crystal	case	method	remark	result
interstitial H near the interface of Si₃N₄ on the polar faces of GaN	2.7 Å into the amorphous Si3N4 from interface 1, the Ga face, (0001), of GaN against Si3N4, bonded to 1 N at charge +2, bonded to 1 Si at charge -1	HSE06	one site in one model; a metastable level; the H stays a proton, with its electrons on the stack's own atoms; its depth differs with its charge; this method missed its lab check; includes rebonding	vertical trap level above EV of GaN, charge state -1 → 0 0.63 eV; reorganisation energy released in charge state 0 after vertical charge transition from -1 1.96 eV; total mass-weighted displacement, 0/-1 8.0 amu^½ Å
HfO₂/GaN(0001) interface with a nearby oxygen vacancy	3.5 Å into the amorphous HfO2 from interface 2, the N face, (000-1), of GaN against HfO2, at a site bonded to 4 Hf	HSE06	one site in one model; one charge is only metastable; this method missed its lab check; includes rebonding	vertical trap level above EV of GaN, charge state 0 → +1 2.25 eV; reorganisation energy released in charge state +1 after vertical charge transition from 0 1.05 eV; total mass-weighted displacement, +1/0 10.9 amu^½ Å